CaIn₂Te₄ (space group I422, No. 97), ε_biax = -4.5% in the (001) plane; HSE06 hybrid DFT; lattice constant a: 7.863 Å; lattice constant c: 7.203 Å; density: 5.818 g/cm³; mean distance to the nearest neighbour: 2.881 Å; shortest distance from In to its first shell of neighbours: 2.800 Å; longest distance from In to its first shell of neighbours: 2.800 Å